Simulation summary

Calculations on a neutral Ge-site vacancy (V(Ge)) (site 1 of 2) in Ge₄HfO₈Sn (P2/m) (42-atom supercell, elemental reference states) with HSE06 yield a formation energy of 1.5 eV.